[r2SCAN meta-GGA] Al12Co (I4/mmm, No. 139), (001) facet, a different cut: surface energy = 1.13 J/m2